[HSE06 on r2SCAN geometries] low-density a-InGaZnO4 model with ρ = 4.75 g·cm⁻³, O atom (bonded to 1 In and 2 Ga at 1.83 to 2.10 Å) (the higher in coupling of 2 such), non-defective cell, melt-quench realization 6 (remark: such values missed their lab check; a learned potential made the glass): quadrupole coupling C_Q of ¹⁷O = 5.59 MHz
[HSE06 on r2SCAN geometries] amorphous In-Ga-Zn oxide (In:Ga:Zn = 3:1:2), O atom (of a hydroxyl; neighbours Zn at 1.94 Å (which has 4 O), In at 2.13 Å (4 O); H at 1.023 Å; 1.02 Å from the defect) at interstitial H (charge -1; as a hydroxyl; nearest metals Zn at 2.5 Å, Ga at 2.6 Å, Zn at 2.6 Å, Zn at 2.6 Å and In at 2.7 Å) (remark: such values missed their lab check; a learned potential made the glass; it may ionize in a larger cell; metals trap two of the electrons, and in HSE06 such forms are almost never as stable as charge +1; includes a lasting rearrangement of the glass): quadrupole coupling C_Q of ¹⁷O = 5.59 MHz, field-gradient asymmetry η = 0.22
[LAK on r2SCAN geometries] amorphous In-Ga-Zn oxide (In:Ga:Zn = 1:1:2), O atom (bonded to 1 Ga and 2 Zn; to 1 Ga and 3 Zn without the defect; 3.43 Å from the defect) at an O vacancy (charge 0; the missing O was bonded to 1 In, 1 Ga and 2 Zn; nearest metals Zn at 1.6 Å, In at 1.9 Å, Zn at 2.3 Å, Ga at 2.5 Å and Zn at 3.2 Å) (remark: such values missed their lab check; a learned potential made the glass; it may ionize in a larger cell; includes a lasting rearrangement of the glass): quadrupole coupling C_Q of ¹⁷O = 3.83 MHz
[HSE06 on r2SCAN geometries] amorphous phase of In-Ga-Zn-O with 2:1:1 cation stoichiometry, O atom (bonded to 3 In and 1 Ga; 2.87 Å from the defect) at an O vacancy (charge +2; the missing O was bonded to 2 In and 1 Ga; nearest metals In at 2.2 Å, Ga at 2.9 Å, Zn at 3.2 Å, In at 3.4 Å and Ga at 3.8 Å) (remark: such values missed their lab check; a learned potential made the glass): quadrupole coupling C_Q of ¹⁷O = -3.64 MHz
[r²SCAN] amorphous In-Ga-Zn oxide (In:Ga:Zn = 1:1:4), O atom (bonded to 1 Ga and 3 Zn; 3.79 Å from the defect) at interstitial H (charge -1; as H on metal; nearest metals Zn at 1.7 Å, In at 1.9 Å, Zn at 2.5 Å, In at 2.9 Å and Zn at 3.2 Å) (remark: such values missed their lab check; a learned potential made the glass; usually not the lowest form at this charge): quadrupole coupling C_Q of ¹⁷O = 1.68 MHz, field-gradient asymmetry η = 0.73
[r²SCAN] amorphous In-Zn-O with In:Zn = 1:1, O atom (bonded to 2 In and 2 Zn at 1.95 to 2.22 Å), non-defective cell, melt-quench realization 1 (remark: such values missed their lab check; a learned potential made the glass): quadrupole coupling C_Q of ¹⁷O = 2.83 MHz, field-gradient asymmetry η = 0.47